Simulation summary

## La3In5 (No. 63), (111) facet, top layer La, then La and 2 In
DFT-r2SCAN results
tensile surface stress averaged over directions: 0.9 N/m

## skutterudite Co2Ge3S3 (R-3), (01-12) surface, ending in Ge2S2 over Co2GeS, from the bulk band edges
DFT-r2SCAN results
ionization potential: 4.84 eV

## monoclinic HfO2 (No. 14), Al-Sc pair (Al_Hf–Sc_Hf)
DFT-r2SCAN results
metastable transition level above valence band (-1/-2): 0.55 eV

## Nb5Se8 (C2/m)
r2SCAN+rVV10 results
net magnetic moment: 0.00 μB per atom

## HoCd (No. 221), (111) facet, top layer half a plane of Cd, then Ho
DFT-r2SCAN results
work function: 3.32 eV

## aragonite CaCO3 (No. 62), Cl atom occupying an O lattice site, site 4c at 0.1 0.25 0.58
r2SCAN with HSE06 band edges results
zero phonon line (electron capture at charge 0): 3.19 eV
relaxation energy (electron capture at charge 0): 2.83 eV
mean phonon energy (electron capture at charge 0): 72 meV
lower bound on the Huang Rhys factor (electron capture at charge 0): 39.6
classical barrier to nonradiative capture (electron capture at charge 0): 0.01 eV

## BaSi(PO4)2 (No. 12), Al atom occupying a Si lattice site
r2SCAN with HSE06 band edges results
remark: further charges may be stable
transition level above valence band (0/-1): 1.50 eV
transition level below conduction band (0/-1): 5.89 eV

## ordered Mg0.75Zn0.25O (No. 8), Li atom occupying a Mg lattice site, site 2a at 0.25 0 0.92
r2SCAN with HSE06 band edges results
remark: further charges may be stable
emission width at 300 K (electron capture at charge 0): 0.66 eV

## AgNO3 (R3c), (11-20) surface, ending in O over O and O
DFT-r2SCAN results
tensile surface stress averaged over directions: 0.2 N/m

## NiMgV2O7 (No. 14), chemically disordered alloy
r2SCAN+U results
formation energy: -2.34 eV per atom

## Si2N2O (Cmc21), B on Si's site next to B on Si's site
DFT-r2SCAN results
remark: the host may rearrange around B_Si–B_Si(0)
binding energy (positive if they attract) (B_Si(0) + B_Si(0) → B_Si–B_Si(0)): 0.79 eV

## Rb6InP3S14 (No. 15)
r2SCAN+rVV10 with HSE06 band edges results
n type limit below conduction band: 1.11 eV

## orthorhombic SiSe2 (No. 72), Br atom occupying a Se lattice site, in the growth that favours it most
r2SCAN+rVV10 with HSE06 band edges results
formation energy with Fermi level in mid gap: 1.40 eV

## tetragonal scheelite BiVO4 (No. 88), vanadium interstitial
r2SCAN with HSE06 band edges results
remark: further charges may be stable
transition level above valence band (+5/+3): 1.40 eV
transition level below conduction band (+5/+3): 1.89 eV
transition level above valence band (+3/+2): 2.12 eV
transition level below conduction band (+3/+2): 1.17 eV
transition level above valence band (+2/+1): 2.43 eV
transition level below conduction band (+2/+1): 0.86 eV

## Ba3Sc(CO3)F7 (No. 63), neutral F-site vacancy, site 4c at 0 0.89 0.25, F-rich
DFT-r2SCAN results
unrelaxed formation energy: 6.60 eV
change of net moment: 1 μB

## ordered In0.75Al0.25Sb (No. 121), Mg atom occupying an In lattice site, site 2a at 0 0 0, in the growth that favours it most
r2SCAN+rVV10 with HSE06 band edges results
formation energy with Fermi level in mid gap: 0.24 eV

## TiO2(B) (No. 12), Cl atom occupying an O lattice site, site 4i at 0.13 0 0.5
DFT-HSE06 results
remark: further charges may be stable
transition level above valence band (+1/0): 3.91 eV
transition level below conduction band (+1/0): 0.47 eV

## Nb0.5W0.5B (No. 63), chemically disordered alloy
DFT-r2SCAN results
mixing energy: -21.6 meV/atom
interaction parameter: -0.173 eV per shared site
density: 11.44 g/cm³
volume above Vegard's law: -0.5 %

## K2LiInAs2 (Cmce), Sn on In's site
r2SCAN+rVV10 with HSE06 band edges results
transition level above valence band (+1/0): 1.32 eV
transition level below conduction band (+1/0): 0.09 eV

## TiV3O9 (No. 9)
r2SCAN+U results
energy above hull: 46 meV/atom
density: 2.85 g/cm³

## MgGa2GeN4 (No. 121), Ga-on-Ge antisite
r2SCAN with HSE06 band edges results
remark: further charges may be stable
emission width at 300 K (electron capture at charge 0): 0.44 eV

## L-SbOF (Pnma), N on O's site
r2SCAN+rVV10 with HSE06 band edges results
remark: further charges may be stable
transition level above valence band (0/-1): 1.12 eV
transition level below conduction band (0/-1): 3.06 eV

## 2H-MoS2 (No. 194), O atom occupying a S lattice site
DFT-HSE06 results
remark: shallow levels aren't counted
only stable charge: 0 e

## ordered ZrTe1.5Se0.5 (No. 164)
r2SCAN+rVV10 results
exfoliation energy: 19.9 meV/Å²
exfoliation energy: 89 meV/atom
layer work function: 5.04 eV
layer thickness between outermost nuclei: 3.62 Å
layer strain when freed: 0.0 %